First-principles data

harmonic transition-state theory on RPBE//rev-vdW-DF2 run on PF* + * → F* + P* on Rh(211), with * a surface site finished: log10 of the forward rate constant in s⁻¹ (200 °C) = 2.6, log10 of the forward rate constant in s⁻¹ (300 °C) = 4.4, log10 of the forward rate constant in s⁻¹ (400 °C) = 5.7, log10 of the backward rate constant in s⁻¹ (300 °C, per site at unit coverages) = 4.1
harmonic transition-state theory on r²SCAN+rVV10//rev-vdW-DF2 run on splitting of chemisorbed SiHCl3 into adsorbed SiCl3 and a hydrogen adatom on Si-terminated Mo3Si(110) (remark: the same calculation in rev-vdW-DF2 missed its lab check on barriers; the saddle is mainly another motion than the bond's breaking) finished: log10 of the forward rate constant in s⁻¹ (200 °C) = 12.2, log10 of the forward rate constant in s⁻¹ (300 °C) = 12.2, log10 of the forward rate constant in s⁻¹ (400 °C) = 12.2, log10 of the backward rate constant in s⁻¹ (300 °C, per site at unit coverages) = 5.6, log10 of the reaction probability per collision from the gas (300 °C) = -0.1
harmonic transition-state theory on rev-vdW-DF2 run on cyclo[CCCHCHCHCH]_ad + O_ad → cyclo[CCCCHCHCH]_ad + OH_ad on the (321) surface of Mo (remark: this method missed its lab check on barriers; the barrier may be too low, as DFT didn't follow the whole path) finished: log10 of the forward rate constant in s⁻¹ (200 °C, per site at unit coverages) = -3.7, log10 of the forward rate constant in s⁻¹ (300 °C, per site at unit coverages) = -0.9, log10 of the forward rate constant in s⁻¹ (400 °C, per site at unit coverages) = 1.1, log10 of the backward rate constant in s⁻¹ (300 °C, per site at unit coverages) = 4.8
harmonic transition-state theory on RPBE//rev-vdW-DF2 run on the reaction Ti(CH3CH(CH3)O)2(NH)* → Ti(CH3CH(CH3)O)2* + NH* on N/Ti-terminated TiN(100) finished: log10 of the forward rate constant in s⁻¹ (200 °C) = -14.6, log10 of the forward rate constant in s⁻¹ (300 °C) = -9.9, log10 of the forward rate constant in s⁻¹ (400 °C) = -6.7, log10 of the backward rate constant in s⁻¹ (300 °C, per site at unit coverages) = 4.0
harmonic transition-state theory on rev-vdW-DF2 run on dissociation of adsorbed AlH2(CH3) into adsorbed AlH(CH3) and H on the Al/Co-terminated CoAl(110) surface (remark: this method missed its lab check on barriers) finished: log10 of the forward rate constant in s⁻¹ (200 °C) = 13.0, log10 of the forward rate constant in s⁻¹ (300 °C) = 13.1, log10 of the forward rate constant in s⁻¹ (400 °C) = 13.1, log10 of the backward rate constant in s⁻¹ (300 °C, per site at unit coverages) = 11.9, log10 of the reaction probability per collision from the gas (300 °C) = 0.0
harmonic transition-state theory on r²SCAN+rVV10//rev-vdW-DF2 run on bond scission in adsorbed SiCH2CHCH2 yielding CH2CHCH2* + Si* on the Ni/Si termination of NiSi(111) (remark: the same calculation in rev-vdW-DF2 missed its lab check on barriers; a pose that displaces a surface atom is lower) finished: log10 of the forward rate constant in s⁻¹ (200 °C) = 10.5, log10 of the forward rate constant in s⁻¹ (300 °C) = 11.1, log10 of the forward rate constant in s⁻¹ (400 °C) = 11.6
harmonic transition-state theory on RPBE//rev-vdW-DF2 run on splitting of chemisorbed SiH3OCH3 into adsorbed SiH2OCH3 and a hydrogen adatom on Si-terminated TaSi2(10-12) finished: log10 of the forward rate constant in s⁻¹ (200 °C) = 11.9, log10 of the forward rate constant in s⁻¹ (300 °C) = 12.0, log10 of the forward rate constant in s⁻¹ (400 °C) = 12.1, log10 of the reaction probability per collision from the gas (300 °C) = -3.6
harmonic transition-state theory on r²SCAN+rVV10//rev-vdW-DF2 run on SiClI3(ads) → SiI3(ads) + Cl(ads) on Si-terminated tetragonal MoSi2(112) (remark: the same calculation in rev-vdW-DF2 missed its lab check on barriers; an adsorbate has partly split; the barrier may be far too high, as the path may not begin at the reactant's lowest pose; DFT didn't follow the whole path; an earlier saddle may be higher) finished: log10 of the forward rate constant in s⁻¹ (200 °C) = 2.0, log10 of the forward rate constant in s⁻¹ (300 °C) = 3.7, log10 of the forward rate constant in s⁻¹ (400 °C) = 5.0